First-principles data

According to GGA-PBEsol, a neutral vacancy on the Mg sublattice (V_Mg) in tetragonal MgCu₂SbS₄ (space group I-42m, No. 121) (32-atom simulation cell) has an average DOS within approximately ±0.4 eV of the Fermi level of 0.277 states/eV per atom. According to HSE, Sc on the Pd site (Sc_Pd) in L12 FePd₃ (site fraction 1/24) has an average DOS within approximately ±0.4 eV of the Fermi level of 0.400 states/eV per atom, a spin polarization near EF of -28.41 %, a total spin moment ms of the cell of 33.63 μ_B and a max. atomic spin moment ms of 3.868 μ_B. At the HSE level, Lu substituting for Pt in NiAs-type PtSn (space group P63/mmc) (1 in 16) shows an average DOS within approximately ±0.4 eV of the Fermi level of 0.342 states/eV per atom. According to GGA-PBEsol, trigonal GdPdIn (space group P31m, No. 157) has an average DOS within approximately ±0.4 eV of the Fermi level of 0.766 states/eV per atom, a spin polarization near EF of -17.08 % and a max. atomic spin moment ms of 7.026 μ_B. According to r2SCAN+SOC, Hf on the Ti site (Hf_Ti) (site 2 of 4) in tetragonal Ti₄Cu₃Al (space group P4mm, No. 99) (site fraction 1/16) has an average DOS within approximately ±0.4 eV of the Fermi level of 0.508 states/eV per atom. At the vdW-DF2 level, orthorhombic ZrAgZnSn (space group Pmmm, No. 47) shows an average DOS within approximately ±0.4 eV of the Fermi level of 0.381 states/eV per atom. At the HSE level, Sb on the Pt site (Sb_Pt) (site 1 of 2) in D0c Pt₃Al (site fraction 1/24) shows an average DOS within approximately ±0.4 eV of the Fermi level of 0.313 states/eV per atom. At the mBEEF level, Bi on the Sn site (Bi_Sn) (site 3 of 3) in monoclinic Sn₅Se₇ (space group C2/m, No. 12) (20% Bi doping) shows an average DOS within approximately ±0.4 eV of the Fermi level of 0.294 states/eV per atom. According to GGA-PBEsol, Y on the Hf site (Y_Hf) in tetragonal ScHfP₂ (space group I4₁/amd, No. 141) (site fraction 1/8) has an average DOS within approximately ±0.4 eV of the Fermi level of 0.300 states/eV per atom. According to r2SCAN-L, a neutral V vacancy (next to 8 V) in V3Ir (space group Fm-3m) (32-atom cell) has an average DOS within approximately ±0.4 eV of the Fermi level of 0.799 states/eV per atom. At the rev-vdW-DF2 level, Cu substituting for Au in SrAu3Ag2 (space group P6/mmm) (1 in 18) shows an average DOS within approximately ±0.4 eV of the Fermi level of 0.384 states/eV per atom. According to GGA-PBEsol, Pt on the Pd site (Pt_Pd) (site 1 of 2) in tetragonal Fe₂CoPd (space group P4/mmm, No. 123) (8.33% Pt doping) has an average DOS within approximately ±0.4 eV of the Fermi level of 0.835 states/eV per atom, a spin polarization near EF of -61.88 %, a total spin moment ms of the cell of 92.16 μ_B and a max. atomic spin moment ms of 3.004 μ_B. At the GGA-PBEsol level, Mg on the Sn site (Mg_Sn) in hexagonal Fe₃Sn (site fraction 1/6) shows an average DOS within approximately ±0.4 eV of the Fermi level of 0.732 states/eV per atom, a spin polarization near EF of -23.31 % and a max. atomic spin moment ms of 2.260 μ_B. According to r²SCAN, B on the C site (B_C) (site 1 of 2) in hexagonal V₄GaC₃ (space group P6₃/mmc, No. 194) (16.7% B doping) has an average DOS within approximately ±0.4 eV of the Fermi level of 0.406 states/eV per atom. According to r²SCAN, Ni on the Fe site (Ni_Fe) in tetragonal Hf₄FePt (space group P4/mcc, No. 124) (site fraction 1/4) has an average DOS within approximately ±0.4 eV of the Fermi level of 0.987 states/eV per atom. At the HSE level, neutral Nb on the Ga site (Nb_Ga) in cubic Nb₆PdGa (space group Pm-3, No. 200) (32-atom simulation cell) shows an average DOS within approximately ±0.4 eV of the Fermi level of 0.934 states/eV per atom.